Calculated properties

DFT-PBEsol gives the (110) surface of TaCu2Al in P4/mmm (10.1 Å film) a calculated band gap of 0.00 eV.
HSE12 predicts that hexagonal AuSiY in #189 has a calculated band gap of 0.00 eV.
PBEsol+SOC gives cubic CrGa₂Ir in #225 a calculated band gap of 0.00 eV.
DFT-r2SCAN predicts that cubic HfN₄U₃ in #221 has a calculated band gap of 0.00 eV.
DFT (LDA) predicts that the rhombohedral MoV₄ (0001) surface in #166 (17.4 Å thick film) has a calculated band gap of 0.00 eV.
BEEF-vdW gives a (001) surface slab of Au₃In (thickness ≈ 10 Å) a calculated band gap of 0.00 eV.
evGW0@PBEsol gives tetragonal lithium tellurate (Li₂TeO₄) in #91 a calculated band gap of 5.29 eV.
DD-r²SCANH predicts that tetragonal N₂RbV in #122 has a calculated band gap of 1.24 eV.
DFT-r2SCAN gives the cubic AgMgSn (110) surface in #216 (13.7 Å thick film) a calculated band gap of 0.00 eV.
HISS gives orthorhombic AlGaNP in #26 a calculated band gap of 1.48 eV.
DFT (LDA) gives trigonal BaSb₂Zn₂ in #164 a calculated band gap of 0.00 eV.
DFT (LDA) predicts that α-cristobalite beryllium fluoride has a calculated band gap of 7.83 eV.
DFT (LDA) predicts that Ti2FePtSb2 in I-42d has a calculated band gap of 0.79 eV.
HISS gives orthorhombic ordered Mg₀.₂Hg₀.₄Zn₀.₄Te in #44 a calculated band gap of 1.42 eV.
HISS gives the tetragonal AuMoV₂ (110) surface in #123 (6.6 Å thick film) a calculated band gap of 0.00 eV.
DFT-HSE06 gives the rhombohedral Co₂Ni₃Pt (0001) surface in #166 (18.5 Å thick film) a calculated band gap of 0.00 eV.
DFT (LDA) predicts that orthorhombic Ni₃Zr₂ in #64 has a calculated band gap of 0.00 eV.
DFT-HSE06 predicts that beta-strontium cyanamide has a calculated band gap of 4.36 eV.
N12 predicts that the monoclinic Ag₄Al₃Cu (110) surface in #10 (7.4 Å thick film) has a calculated band gap of 0.00 eV.
DFT-HSE06 gives rhombohedral BaF₆Os in #148 a calculated band gap of 2.22 eV.
DFT-HSE06 gives the hexagonal CoIr₃ (11-20) surface in #187 (4.0 Å thick film) a calculated band gap of 0.00 eV.
DFT-r2SCAN predicts that triclinic CoPtSe₄ in #1 has a calculated band gap of 0.00 eV.
DFT-HSE06 gives the hexagonal SiTi₂ (11-20) surface in #194 (8.8 Å thick film) a calculated band gap of 0.00 eV.
HISS gives tetragonal I₃Li₂Tl in #115 a calculated band gap of 3.91 eV.